Simulation summary

Hf3VCN3 (Amm2), no spin | optB88-vdW | near-Fermi-level density of states (DOS, window half-width ≈ 0.4 eV): 0.407 states/eV per atom
ordered Mg0.5Hg0.5Te (R-3m) | PBEsol | near-Fermi-level density of states (DOS, window half-width ≈ 0.4 eV): 0.449 states/eV per atom | ΔE relative to the P4/mmm configuration: 57.94 meV/atom